Q: What does HSE06@PBE give for Ge₂N₂O [Cmc2₁, #36] ((001) in-plane biaxial strain of -0.8%)?
A: The theoretical smallest direct gap is 4.541 eV.